First-principles data

We ran r²SCAN+rVV10 on tetragonal ThCl4(001)/orthorhombic SiSe2(010) and found that its work of separation is 0.233 J/m^2, its shortest nearest-neighbor distance across the interface is 3.41 Å and its interface dipole barrier is 0.981 eV. We ran DFT-r2SCAN on Mg2Ir2B [Immm] (partner: Mg(0001)) and found that its r²SCAN adhesion energy per unit area on magnesium (0001) is 0.86 J/m^2, its wetting ratio Wad/2γ with Mg(0001) (r²SCAN) is 0.70 and its r²SCAN-calculated excess energy per unit area of the interface with Mg(0001) is 0.98 J/m^2. We ran r²SCAN+rVV10 with HSE06 band edges on cubic TiNiSn(100) with a cubic NaBr(100) overlayer and found that its valence-band offset (NaBr minus TiNiSn) is -4.18 eV and its conduction-band offset (NaBr minus TiNiSn) is 0.567 eV. We ran r²SCAN+rVV10 with HSE06 band edges on cubic Cu3VSe4(110) with a tetragonal SrWO4(001) overlayer, fit 2 and found that its valence-band offset (SrWO4 minus Cu3VSe4) is -3.87 eV and its conduction-band offset (SrWO4 minus Cu3VSe4) is 0.379 eV.